We ran r²SCAN+rVV10//rev-vdW-DF2 on *SiH3N(CH3)2 → *N(CH3)2 + *SiH3 on the Si-terminated (10-12) facet of NbSi2 (remark: not checked against measurements) and found that its reaction energy relative to isolated adsorbed species, without coadsorbate interactions is -0.30 eV.
When the etch step (*F)3(*O)2(*OH)ZrF → the surface without it + ZrF4(g) (ZrF4 leaving; once the site has reacted with 4 HF) on pristine monoclinic ZrO2(-111) (in-plane supercell area: 1.33 nm2) is calculated with RPBE//r²SCAN+rVV10 (remark: not checked against measurements), the ΔE to the separated products is 0.68 eV.